PdAu5 [Cmmm]
functional: r2SCAN
density: 17.71 g cm⁻³
average nearest-neighbor distance: 2.853 Å
a: 4.148 Å
unit-cell edge length b: 12.06 Å
lattice parameter c: 4.093 Å
mean Pd-site bond distance (CN = 12): 2.880 Å

Cu10SnGe [C2/m], at 6 GPa
functional: PBEsol
volume per atom: 12 Å³/atom

ordered Ga0.8Al0.2As0.6Sb0.4 [R3m]
functional: LDA
volume per atom: 24 Å³/atom

PtSeTe [P-3m1]
functional: optB88-vdW
volume per atom: 24 Å³/atom

ScZnPO [R-3m]
functional: SCAN+rVV10
directional harmonic mean hole mass ⟨1/mh*⟩⁻¹: 0.331 m_0

ordered In0.2Al0.8N [Imm2]
functional: PBEsol
heat of formation: -1.1 eV/atom

cobaltous oxide (CoO) [P4_2/mmc], lattice parameters set to CrO values
functional: HSE06
maximum atom-resolved spin moment: 2.663 Bohr magnetons
lab value: unstrained CoO (NaCl type): ordered moment 3.8 μB (for Co, low temperature, type 2 structure, moment 11.5 deg from [001], neutron diffraction)

mercury(II) sulfide (HgS) [Pmmn], lattice parameters set to HgSe values
functional: HSE06
calculated energy gap: 0.8 eV
lab value: unstrained HgS (P3121): band gap 2.0 eV (red form)

Hg3Zn3Se2S2Te2 [Cm]
functional: LDA
remark: doubtful: it includes the strain energy of another functional's geometry
heat of formation: -0.4 eV/atom

boron monophosphide (BP) [R-3m]
functional: WC
relative energy vs. the sphalerite-type polymorph: 105.3 meV atom⁻¹

ordered Cd0.25Mg0.75S0.75Se0.25 [Pmm2]
functional: r2SCAN+D3(BJ)
remark: without LO-TO splitting
highest Γ-point phonon frequency: 389 cm⁻¹

WIn2BiO8 [Cmmm]
functional: PBEsol
bulk modulus: 162 GPa

ordered Al0.75In0.25P0.5As0.25Sb0.25 [P1]
functional: HSE06
density: 3.888 g cm⁻³
average nearest-neighbor distance: 2.444 Å
a: 5.799 Å
unit-cell edge length b: 5.803 Å
lattice parameter c: 7.047 Å
average distance from In to its 4 nearest neighbors: 2.630 Å

B1 scandium monosulphide, ε_[110] = +2.4%, uniaxial
functional: r2SCAN
density: 3.586 g cm⁻³
average nearest-neighbor distance: 2.601 Å
minimum distance from S to its nearest neighbors: 2.601 Å
longest S bond length in the first coordination shell: 2.619 Å
mean strain normal to the load axis: -0.702 %
lab value: unstrained ScS (NaCl type, Fm-3m): density 3.66 g/cm³ (298 K)

BiSAt [P2_1/m]
functional: HSE06+D3(BJ)
volume per atom: 34 Å³/atom

PdNi2AgSn2 [Cmmm], (100) plane strained biaxially by +1.6%
functional: HSE06
wavenumber of the lowest-lying optical phonon at the Brillouin zone centre (negative if imaginary): 15.07 cm⁻¹

RbZn4P2Bi [R-3m]
functional: r2SCAN
remark: without LO-TO splitting
highest Γ-point phonon frequency: 307 cm⁻¹

antifluorite dirubidium selenide
functional: PET-MAD-S 1.6 (machine-learned potential)
lattice thermal conductivity at 300 K, averaged over x, y and z: 2.162 W/m-K
average κL at 300 K (isotopically pure): 2.174 W/m-K

TaZnAl2 [I-4m2]
functional: PET-OMat-S (machine-learned potential)
bulk modulus: 121 GPa

K3LuBi2O8 [P-3m1]
functional: r2SCAN
remark: without LO-TO splitting
highest Γ-point phonon frequency: 754 cm⁻¹

Hf2SnSb3 [P-4m2]
functional: PBEsol
resistivity ρ at 300 K: 31 micro-ohm cm

Cd3Se2Te [P3m1], -1.5% biaxial strain in the (0001) plane
functional: WC
remark: doubtful: the gap is so narrow that the bands may be crossed or inverted
calculated energy gap: 0.1 eV

YPd5Si [P4/mmm]
functional: PBEsol
C33: 258.6 GPa
C44: 59.38 GPa
Poisson's ratio (Hill): 0.325
speed of sound (longitudinal, polycrystalline): 5.079 km s⁻¹
polycrystalline transverse sound velocity: 2.585 km s⁻¹
θD from elastic constants: 342.7 K

Ta2W2Ru [C2/m]
functional: r2SCAN
density: 17.05 g cm⁻³
average nearest-neighbor distance: 2.712 Å
a: 13.16 Å
unit-cell edge length b: 4.425 Å
lattice parameter c: 2.808 Å
β (conventional cell): 98.25 degrees